Simulation summary

An O atom (bonded to 2 In and 1 Ga at 1.81 to 2.18 Å) in amorphous InGaZnO_x (In/Ga/Zn molar ratio 2/3/1) (pristine, quenched model 4) was studied in HSE06 on r²SCAN geometries (remark: such values missed their lab check; a learned potential made the glass), where its nuclear quadrupole coupling constant C_Q of ¹⁷O equals 5.37 MHz. Within r²SCAN on HSE06 geometries, the Sr–Ta complex (Sr_{Hf}–Ta_{Hf}) in hafnium zirconate (#7) (polar orthorhombic phase, Hf and Zr in alternate (001) planes, charge -2, spin 1/2, about C1 symmetry, nucleus: Zr with 7 O at 2.07 to 2.23 Å, 3.44 Å from the atom with the most spin) (remark: hardly checked against measurements for such a metal; the isotropic part is numerically unsure by about 3 MHz; the isotropic part lacks core polarization; in a test radical the isotropic part was over 25% off the all-electron value) is found to have an isotropic hyperfine parameter a for zirconium-91 of -7.98 MHz. A W-for-Al substitution (W_{Al}) in rhombohedral perovskite lanthanum aluminium oxide was studied in r²SCAN with HSE06 band edges (remark: spin-orbit coupling matters here, and is left out; less sure for a partly filled d or f shell; r2SCAN misplaces the host's 4f levels; the host's gap may be too narrow), where its transition level ε(3+/2+) measured from the VBM equals 3.01 eV, its transition level ε(3+/2+) measured down from the CBM equals 2.31 eV, its transition level ε(2+/+) measured from the VBM equals 3.48 eV, its transition level ε(2+/+) measured down from the CBM equals 1.83 eV, its transition level ε(+/0) measured from the VBM equals 3.97 eV and its transition level ε(+/0) measured down from the CBM equals 1.35 eV. Within rev-vdW-DF2//r²SCAN+rVV10, the removal of one surface atom as H2O(g) on SrO-terminated, hydroxylated and reconstructed tetragonal SrTiO3(001) surface with two-Sr-bridging OH and lattice OH, after uptake of 1.7 HF per nm² (surface area of 1.21 nm² per cell) (remark: not checked against measurements; an upper bound) is found to have a lowest removal energy found among the sites, with any ligands supplied by the surface of 1.09 eV. the gas-phase oxidative addition of SiHCl3 to Rh(CH2CHCH2)(CO) to form RhH(CH2CHCH2)(SiCl3)(CO) was studied in PBE0-D3(BJ)//ωB97X-D3(BJ) (remark: the same calculation in ωB97M-V missed its lab check on transition metals' reaction enthalpies; the bond is only partly broken in the product), where its H(products) − H(reactants) at 298 K equals -159.9 kJ mol⁻¹. Within rev-vdW-DF2, the band of the rock of CH3 bonded to Si (mixed with the antisymmetric Si-C stretch of CH3 bonded to Si; the 3rd highest in wavenumber of 4 such; 2 modes per cell) at the reacting site after the step SiMe3(NMe2) → SiMe3* + NMe2* on bare (110) surface of InP (in-plane cell area of 1.5 nm²) (remark: not checked against measurements; the product may have lower forms) is found to have an infrared band strength per cell for out-of-plane polarisation of 1.1 km/mol. Mg on Hf's site next to a vacancy of O in HfO2 (Pca21) (charge -1, spin 1/2, on the O site with 3 Hf at a mean 2.10 Å, about C1 symmetry, nucleus: Hf with 6 O at 2.02 to 2.20 Å, with the most spin) was studied in DD-PBE0 on HSE06 geometries (remark: hardly checked against measurements for such a metal; the electron may be partly the host's own; the orbital term is left out, and may be large; the isotropic part lacks core polarization), where its ¹⁷⁷Hf Fermi contact hyperfine interaction equals 166 MHz and its axial part (A∥ − A_iso)/2 of the ¹⁷⁷Hf hyperfine tensor equals 9.86 MHz. Within LAK on r²SCAN geometries, an In atom (bonded to 4 O; 3.51 Å from the defect) at an O vacancy (charge 0; the missing O was bonded to 1 In, 1 Ga and 2 Zn; nearest metals Ga at 1.6 Å, Zn at 1.7 Å, In at 2.1 Å, Zn at 2.6 Å and Ga at 3.3 Å) in amorphous InGaZnO_x (In/Ga/Zn molar ratio 1/1/4) (remark: such values missed their lab check, which had only other elements; a learned potential made the glass) is found to have a ¹¹⁵In nuclear quadrupole coupling constant (C_Q) of -186 MHz.